First-principles data

1. Nb$_{3}$Cr$_{3}$C (Fd$\bar{3}$m), (110) slab, top layer 2 Nb, then CrC and, on the other side, top layer Cr, then Nb$_{2}$Cr$_{3}$C: r2SCAN meta-GGA average surface energy 3.08 J m⁻², mean direction-averaged surface stress (tensile positive) 2.2 N/m
2. leiteite ZnAs$_{2}$O$_{4}$, small hole polaron: r2SCAN+rVV10 polaron self-trapping energy 0.39 eV, level position above the VBM 1.35 eV, structural distortion energy ΔE$_{dist}$ 0.96 eV, activation energy for hopping 0.20 eV
3. AgInSiSe4 (I-4), (110) surface, ending in half a plane of Se over In: r2SCAN+rVV10 workfunction 4.9 eV
4. ZrAuIn (F$\bar{4}$3m), (110) slab, top layer ZrAuIn, then ZrAuIn, from the bulk band edges: r2SCAN meta-GGA E$_{vac}$ − E$_{CBM}$ 4.0 eV
5. CuMg$_{4}$O$_{5}$ (C2/m), (401) slab, top layer O, then CuMg$_{4}$O$_{3}$: r2SCAN meta-GGA surface energy 0.8 J m⁻²
6. 6H-SiC (P63mc), C vacancy, site 2b at 1/3 2/3 0.04: r2SCAN with HSE06 band edges (2+/+) defect level above the top of the valence band 1.69 eV, (2+/+) defect level below the bottom of the conduction band 1.23 eV, (+/0) defect level above the top of the valence band 1.92 eV, (+/0) defect level below the bottom of the conduction band 0.99 eV, (0/-) defect level above the top of the valence band 2.81 eV, (0/-) defect level below the bottom of the conduction band 0.10 eV
7. CuAlCl$_{4}$ (P$\bar{4}$2c), magnesium at the aluminum position: r2SCAN with HSE06 band edges (remark: further charges may be stable) number of unpaired spins in charge state 0 1, number of unpaired spins in charge state -1 0.00
8. delafossite AgFeO$_{2}$ (R$\bar{3}$m), (11$\bar{2}$0) slab, top layer AgFeO$_{2}$, then AgFeO$_{2}$: r2SCAN+U surface energy 1.0 J m⁻²
9. LaPt$_{2}$Sb$_{2}$ (P2$_{1}$/m), (100) slab, top layer Sb, then LaPtSb: r2SCAN meta-GGA tensile surface stress τ averaged over in-plane directions 1.8 N/m
10. BaCo$_{2}$(AsO$_{4}$)$_{2}$ (R$\bar{3}$), (01$\bar{1}$5) slab, top layer O, then O, from the bulk band edges: r2SCAN+U valence band maximum below the vacuum level 7.0 eV
11. Bi$_{2}$Ti$_{2}$O$_{7}$ (C2/m), (010) slab, top layer Bi, then 2 O: r2SCAN meta-GGA calculated surface gap 3.11 eV
12. wurtzite GaN (P63mc), O on N's site next to a vacancy of Ga: HSE06 hybrid DFT (remark: another spin is within 0.1 eV) net magnetic moment of the defect with charge +1 1 μ_B, net magnetic moment of the defect with charge 0 2 μ_B
13. alpha-Al$_{2}$O$_{3}$ (R$\bar{3}$c), interstitial copper atom: r2SCAN meta-GGA (remark: the host may rearrange around Cu_i(-1)) metastable (0/-) defect level above the top of the valence band 5.92 eV
14. HgCd2O3 (R-3m), N on O's site, site 6c at 0 0 0.07: HSE06 hybrid DFT (remark: further charges may be stable) (+/0) defect level above the top of the valence band 0.40 eV, (+/0) defect level below the bottom of the conduction band 0.91 eV
15. double perovskite La$_{2}$NiIrO$_{6}$: r2SCAN meta-GGA heat of formation -2.4 eV atom⁻¹
16. Ho$_{4}$NiGa$_{12}$ (Im$\bar{3}$m), (110) slab, top layer 2 Ga, then Ho$_{2}$Ga$_{2}$: r2SCAN meta-GGA workfunction 4.0 eV
17. Tl2Fe3S4 (Ibam), (110) surface, ending in Fe over 2 S, Tl and Fe: r2SCAN meta-GGA perpendicular relaxation of the outermost iron atoms away from the slab's central plane -2.21 Å
18. β-LiAsSe$_{2}$, arsenic antisite on the selenium site, 4a position (0.26, 0.29, 0.28), optimal growth conditions for forming this defect: r2SCAN with HSE06 band edges defect formation energy at mid-gap 0.76 eV
19. Y2Co2In (Cmmm), (010) surface, ending in half a plane of In over Y: r2SCAN meta-GGA tensile surface stress τ averaged over in-plane directions 0.6 N/m
20. SrC$_{18}$ (P$\bar{6}$2m), (0001) slab, top layer half a plane of Sr, then 6 C: r2SCAN+rVV10 perpendicular relaxation of the outermost strontium atoms away from the slab's central plane -0.01 Å
21. HoAu$_{2}$ (I4/mmm), (101) slab, top layer Au, then Ho: r2SCAN meta-GGA workfunction 4.5 eV
22. Dy$_{2}$OS$_{2}$ (Pnma), chlorine at the sulfur position, Wyck. 4c, x/a = 0.32, y/b = 0.25, z/c = 0.55: r2SCAN with HSE06 band edges (remark: further charges may be stable) number of unpaired spins in charge state +1 0.00, number of unpaired spins in charge state 0 1
23. Fe$_{3}$N (C222$_{1}$), (010) slab, top layer N, then 2 Fe: r2SCAN meta-GGA perpendicular relaxation of the outermost nitrogen atoms away from the slab's central plane -0.05 Å
24. Ag$_{4}$Bi$_{2}$O$_{5}$ (Pnna), (101) slab, top layer BiO, then O, from the bulk band edges: r2SCAN meta-GGA valence band maximum below the vacuum level 5.0 eV